[DFT-HSE06] Ag2TeS3 (No. 9): theoretical maximum gap around the Fermi energy = 2.262 eV, theoretical highest occupied to lowest unoccupied eigenvalue gap = 2.262 eV
[DFT-HSE06] Sn2IrRhBa (No. 129), (100) surface plane, 4.6 Å film: theoretical electronic band gap = 0.00 eV
[vdW-DF3-opt1] Ag2Na4PSb (No. 38), neutral phosphorus vacancy, 32-atom cell, from the pure elements (remark: doubtful: it includes the strain energy of another functional's geometry): formation energy = 2.04 eV
[DFT-PBEsol] Al6Cu3Ni2Co (No. 65), iron substitutional on nickel, 1 in 4: substitution energy E_sub = 0.57 eV
[HSE03] OsSbTe (P21/c), (001) surface, 9.2 Å film: theoretical electronic band gap = 0.00 eV
[DFT-PBEsol] Ta4MoSi3C8 (P3m1), B substituting for C (site 4 of 8), 1 in 24: average DOS within approximately ±0.4 eV of the Fermi level = 0.411 states/eV per atom
[PBEsol+DMFT] titanium(II) telluride (No. 129): theoretical electronic band gap = 0.00 eV
[DFT-HSE06] B3N2P (No. 21), sulfur substitutional on nitrogen (site 3 of 3), 1 in 8: theoretical maximum gap around the Fermi energy = 1.800 eV, theoretical highest occupied to lowest unoccupied eigenvalue gap = 0.000 eV